crystal; case; theory; remark; result
amorphous indium gallium zinc oxide with an atomic ratio of In:Ga:Zn = 1:3:6; "O atom (bonded to 1 In, 1 Ga and 2 Zn; 3.49 Å from the defect) at interstitial H (charge +1; as a hydroxyl; nearest metals Zn at 2.2 Å, Zn at 2.4 Å, Ga at 2.4 Å, In at 2.7 Å and Zn at 2.8 Å)"; HSE06 on r²SCAN geometries; "such values missed their lab check; a learned potential made the glass"; ¹⁷O QCC (C_Q) 2.86 MHz
amorphous oxide of In and Zn in the atomic ratio 2:1; O atom (bonded to 3 In at 2.09 to 2.17 Å), defect-free quenched configuration #3; LAK on r²SCAN geometries; "such values missed their lab check; a learned potential made the glass"; ¹⁷O QCC (C_Q) -4.10 MHz
amorphous In-Ga oxide (In:Ga = 1:5); "O atom (bonded to 3 Ga; 2.81 Å from the defect) at interstitial H (charge -1; as H on metal; nearest metals Ga at 1.5 Å, In at 2.2 Å, Ga at 2.7 Å, Ga at 3.1 Å and Ga at 3.2 Å)"; r2SCAN; "such values missed their lab check; a learned potential made the glass; usually not the lowest form at this charge"; "¹⁷O QCC (C_Q) 3.78 MHz; asymmetry parameter η of the electric field gradient tensor 0.72"
amorphous indium gallium zinc oxide with an atomic ratio of In:Ga:Zn = 2:3:1; O atom (bonded to 1 In and 2 Ga at 1.86 to 2.11 Å), defect-free quenched configuration #3; r²SCAN with semicore states; "such values missed their lab check; a learned potential made the glass"; ¹⁷O QCC (C_Q) 5.94 MHz
amorphous In-Ga-Zn oxide (In:Ga:Zn = 3:2:1); O atom (bonded to 2 In and 1 Ga at 1.85 to 2.12 Å), defect-free, quenched sample 4; r²SCAN with semicore states; "such values missed their lab check; a learned potential made the glass"; ¹⁷O QCC (C_Q) 5.67 MHz
amorphous oxide of Ga and Zn in the atomic ratio 1:2; "O atom (bonded to 2 Ga and 1 Zn; 2.98 Å from the defect) at an O vacancy (charge 0; the missing O was bonded to 3 Ga and 1 Zn; nearest metals Ga at 1.6 Å, Ga at 1.7 Å, Ga at 2.1 Å, Zn at 2.4 Å and Ga at 3.1 Å)"; LAK on r²SCAN geometries; "such values missed their lab check; a learned potential made the glass"; ¹⁷O QCC (C_Q) 5.81 MHz
amorphous oxide of Ga and Zn in the atomic ratio 1:5; "O atom (bonded to 4 Zn; 3.13 Å from the defect) at interstitial H (charge -1; as a hydroxyl; nearest metals Zn at 2.3 Å, Zn at 2.4 Å, Zn at 2.5 Å, Ga at 2.5 Å and Zn at 2.7 Å)"; r2SCAN; "such values missed their lab check; a learned potential made the glass; metals trap two of the electrons, and in HSE06 such forms are almost never as stable as charge +1; includes a lasting rearrangement of the glass"; "¹⁷O QCC (C_Q) -1.23 MHz; asymmetry parameter η of the electric field gradient tensor 0.85"
amorphous Ga-Zn oxide (Ga:Zn = 1:1); O atom (bonded to 2 Ga and 2 Zn at 1.88 to 2.06 Å), defect-free, quenched sample 3; LAK on r²SCAN geometries; "such values missed their lab check; a learned potential made the glass; the sign means little, as η is near 1"; ¹⁷O QCC (C_Q) 3.04 MHz
amorphous oxide of In and Ga in the atomic ratio 2:1; "O atom (bonded to 3 Ga; 3.00 Å from the defect) at an O vacancy (charge +2; the missing O was bonded to 3 In and 1 Ga; nearest metals Ga at 1.8 Å, In at 2.1 Å, In at 2.1 Å, In at 2.6 Å and Ga at 3.8 Å)"; HSE06 on r²SCAN geometries; "such values missed their lab check; a learned potential made the glass; includes a lasting rearrangement of the glass"; ¹⁷O QCC (C_Q) 6.08 MHz
amorphous oxide of Ga and Zn in the atomic ratio 2:1; "O atom (bonded to 2 Ga and 1 Zn; to 3 Ga and 1 Zn without the defect; 2.59 Å from the defect) at an O vacancy (charge +2; the missing O was bonded to 2 Ga and 1 Zn; nearest metals Ga at 2.1 Å, Zn at 2.1 Å, Ga at 2.5 Å, Zn at 2.8 Å and Ga at 3.1 Å)"; LAK on r²SCAN geometries; "such values missed their lab check; a learned potential made the glass; includes a lasting rearrangement of the glass"; ¹⁷O QCC (C_Q) 5.39 MHz
amorphous indium gallium zinc oxide with an atomic ratio of In:Ga:Zn = 10:1:1; "O atom (bonded to 2 In and 1 Ga; 3.73 Å from the defect) at interstitial H (charge +1; as a hydroxyl; nearest metals In at 2.6 Å, In at 2.6 Å, Zn at 2.7 Å, In at 2.8 Å and In at 3.3 Å)"; LAK on r²SCAN geometries; "such values missed their lab check; a learned potential made the glass"; ¹⁷O QCC (C_Q) 3.91 MHz
amorphous indium gallium zinc oxide with an atomic ratio of In:Ga:Zn = 3:1:1; "O atom (bonded to 4 In and 1 Zn; 2.60 Å from the defect) at an O vacancy holding one H (charge -1; as H on metal; the missing O was bonded to 2 In and 2 Zn; nearest metals Zn at 1.7 Å, Zn at 1.9 Å, In at 2.4 Å, Zn at 2.5 Å and Ga at 3.2 Å)"; r2SCAN; "such values missed their lab check; a learned potential made the glass; it may ionize in a larger cell; metals trap two of the electrons, and in HSE06 such forms are almost never as stable as charge +1; includes a lasting rearrangement of the glass"; "¹⁷O QCC (C_Q) -3.19 MHz; asymmetry parameter η of the electric field gradient tensor 0.22"
amorphous oxide of Ga and Zn in the atomic ratio 5:1; "O atom (neighbours Ga at 1.84 Å (which has 4 O), Ga at 1.85 Å (5 O), Ga at 2.02 Å (4 O); 2.54 Å from the defect) at an O vacancy holding two H (charge 0; as two H on metals; the missing O was bonded to 2 Ga and 1 Zn; nearest metals Ga at 1.7 Å, Ga at 1.9 Å, Zn at 2.0 Å, Ga at 3.0 Å and Ga at 3.2 Å)"; LAK on r²SCAN geometries; "such values missed their lab check; a learned potential made the glass"; "¹⁷O QCC (C_Q) 5.02 MHz; asymmetry parameter η of the electric field gradient tensor 0.16"
amorphous InGaZnO4 generated with a cooling rate of 3 K/ps; O atom (bonded to 2 In and 1 Zn at 1.96 to 2.16 Å), defect-free quenched configuration #6; r²SCAN with semicore states; "such values missed their lab check; a learned potential made the glass"; ¹⁷O QCC (C_Q) 5.19 MHz
amorphous oxide of In and Ga in the atomic ratio 1:2; "O atom (bonded to 2 In and 1 Ga; 3.72 Å from the defect) at an O vacancy holding one H (charge -1; as H on metal; the missing O was bonded to 2 In and 1 Ga; nearest metals Ga at 1.6 Å, In at 2.4 Å, In at 2.5 Å, Ga at 3.2 Å and Ga at 3.4 Å)"; LAK on r²SCAN geometries; "such values missed their lab check; a learned potential made the glass; metals trap two of the electrons, and in HSE06 such forms are almost never as stable as charge +1; includes a lasting rearrangement of the glass"; ¹⁷O QCC (C_Q) 5.04 MHz
amorphous indium gallium zinc oxide with an atomic ratio of In:Ga:Zn = 1:4:1; O atom (bonded to 4 Ga at 1.94 to 2.01 Å), defect-free quenched configuration #7; r²SCAN with semicore states; "such values missed their lab check; a learned potential made the glass"; ¹⁷O QCC (C_Q) -1.55 MHz
amorphous indium gallium zinc oxide with an atomic ratio of In:Ga:Zn = 1:2:1; "O atom (bonded to 2 Ga and 1 Zn; 3.22 Å from the defect) at an O vacancy holding one H (charge -1; as H on metal; the missing O was bonded to 1 In and 2 Ga; nearest metals Ga at 1.9 Å, Ga at 1.9 Å, Zn at 3.0 Å, Ga at 3.1 Å and Ga at 3.2 Å)"; HSE06 on r²SCAN geometries; "such values missed their lab check; a learned potential made the glass; it may ionize in a larger cell; metals trap two of the electrons, and in HSE06 such forms are almost never as stable as charge +1; includes a lasting rearrangement of the glass"; ¹⁷O QCC (C_Q) -5.18 MHz
amorphous indium gallium zinc oxide with an atomic ratio of In:Ga:Zn = 2:1:2; "O atom (bonded to 1 In and 3 Zn; 3.65 Å from the defect) at interstitial H (charge +1; as a hydroxyl; nearest metals Zn at 2.5 Å, Ga at 2.5 Å, Zn at 2.5 Å, In at 2.7 Å and In at 2.7 Å)"; r2SCAN; "such values missed their lab check; a learned potential made the glass; includes a lasting rearrangement of the glass"; "¹⁷O QCC (C_Q) -2.00 MHz; asymmetry parameter η of the electric field gradient tensor 0.20"
amorphous oxide of In and Ga in the atomic ratio 1:1; "O atom (bonded to 3 In and 1 Ga; 2.62 Å from the defect) at interstitial H (charge -1; as H on metal; nearest metals Ga at 1.5 Å, In at 2.0 Å, In at 2.8 Å, Ga at 3.1 Å and In at 3.5 Å)"; LAK on r²SCAN geometries; "such values missed their lab check; a learned potential made the glass; usually not the lowest form at this charge; the sign means little, as η is near 1"; ¹⁷O QCC (C_Q) -3.23 MHz